Crystal  Symmetry  Case  Theory  Remark  Defect formation energy [eV]
Mo3Ni2O8  P6_3mc  neutral molybdenum-site vacancy, 26-atom supercell, referenced to the pure elements  DFT-HSE06  -  4.88
Sr3RhN3  P63/m  neutral Sr interstitial, 28-atom cell, from the pure elements  vdW-DF-cx  doubtful: it includes the strain energy of another functional's geometry  1.22